{"compound": "FeSbS4", "space_group": "Cm", "system": "+6.75% shear strain between [010] and [001]", "method": "PBE+D3(BJ)", "nearest-neighbor distance averaged over all atoms [Å]": 2.447, "minimum first-shell distance around Fe [Å]": 2.303, "d_max from Fe to its first coordination shell [Å]": 2.328}
{"compound": "CoAg₂Al", "space_group": "P3m1", "system": "under 5 GPa pressure", "method": "PBE", "electronic density of states near the Fermi level (within about 0.2 eV) [states/eV per atom]": 0.614, "⟨v_F⟩ [10⁵ m/s]": 4.072}
{"compound": "Rb₄TiPtBr₁₂", "space_group": "P3̄m1", "method": "PBEsol", "mean atomic volume [Å3/atom]": 32}
{"compound": "Ge₂S₃Se", "system": "atomically thin sheet", "method": "r2SCAN", "remark": "doubtful", "ionization potential [eV]": 6.2}
{"compound": "VPtSe₄", "space_group": "C2/m", "method": "RPBE", "electronic density of states near the Fermi level (within about 0.2 eV) [states/eV per atom]": 0.412, "spin polarisation in the vicinity of the Fermi level [%]": 62.27, "largest atomic spin magnetic moment [μ_B]": 1.403}
{"compound": "LaYO3", "space_group": "Cm", "method": "PBE", "mean atomic volume [Å3/atom]": 15}
{"compound": "VMoCo₂Si₂", "space_group": "Pmn2₁", "method": "PET-MAD-S 1.6 (machine-learned potential)", "mean atomic volume [Å3/atom]": 12}
{"compound": "BaSrZr₂O₆", "space_group": "Pmm2", "system": "uniaxial strain ∥ [010]: -1%", "method": "PBEsol", "calculated bandgap energy [eV]": 3.3}
{"compound": "GeBi₂Sb₂Se₇", "space_group": "P3m1", "method": "LDA", "remark": "doubtful: it includes the strain energy of another functional's geometry", "ΔE_f [eV/atom]": -0.3}
{"compound": "BaSrRu₂O₆", "space_group": "P4/mmm", "system": "-4.5% (001) biaxial strain, out-of-plane dimension fixed", "method": "PBE", "remark": "doubtful", "magnetic moment [μB/atom]": 0.3}
{"compound": "PdCu₃InBi", "space_group": "P6̄m2", "system": "under 8 GPa pressure", "method": "r2SCAN", "remark": "doubtful", "electronic density of states near the Fermi level (within about 0.2 eV) [states/eV per atom]": 0.312}
{"compound": "MgTi₂P₂Cl₂", "space_group": "Cm", "method": "PET-OMat-S (machine-learned potential)", "mean atomic volume [Å3/atom]": 20}
{"compound": "LaPt₂GeSi", "space_group": "Pmm2", "system": "biaxially strained by +4.5% in the (100) plane", "method": "PBEsol", "d_max from Si to its first coordination shell [Å]": 2.586, "ε_zz (z normal to the (100) plane) [%]": -4.345}
{"compound": "La2NiIn5Ga5", "space_group": "I-4m2", "system": "-1.6% biaxial strain in the (001) plane", "method": "PBE", "ε_zz (z normal to the (001) plane) [%]": 1.340}
{"compound": "NiAl₂", "space_group": "P3̄m1", "system": "+1.5% (0001) biaxial strain, out-of-plane dimension fixed", "method": "LDA", "electronic density of states near the Fermi level (within about 0.2 eV) [states/eV per atom]": 0.431}
{"compound": "LuBiAl₂O₆", "space_group": "R3", "system": "biaxially strained by -1.2% in the (0001) plane", "method": "PBE", "m_e* [m_0]": 0.46}
{"compound": "Hf₂Ti₃SiCN₃", "space_group": "Imm2", "system": "under 1.5 GPa pressure", "method": "PBEsol", "mean atomic volume [Å3/atom]": 12}
{"compound": "IrNiGeSi", "space_group": "Pmn2₁", "method": "SevenNet-l3i5 (machine-learned potential)", "bulk modulus B_0 [GPa]": 157}
{"compound": "Zr₃SiO₈", "space_group": "Amm2", "method": "PBE", "remark": "doubtful: it includes the strain energy of another functional's geometry", "ΔE_f [eV/atom]": -3.1}
{"compound": "Ge₃Si", "space_group": "P4̄m2", "system": "uniaxial strain ∥ [001]: +2%", "method": "r2SCAN", "remark": "without LO-TO splitting", "ω_max(Γ) [cm-1]": 402}
{"compound": "InBPAs", "space_group": "Pmm2", "method": "PET-OMat-S (machine-learned potential)", "mean atomic volume [Å3/atom]": 19}
{"compound": "elpasolite caesium lithium yttrium chloride", "space_group": "Fm3̄m", "system": "under 1.5 GPa pressure", "method": "LDA", "static relative permittivity": 8}
{"compound": "AlB₂N₃", "space_group": "Amm2", "system": "under 2 GPa pressure", "method": "rev-vdW-DF2", "mean atomic volume [Å3/atom]": 10}
{"compound": "Cu₂ZnO₄", "space_group": "I4₁/a", "system": "+1% (110) biaxial strain, out-of-plane dimension fixed", "method": "WC", "calculated bandgap energy [eV]": 0.0}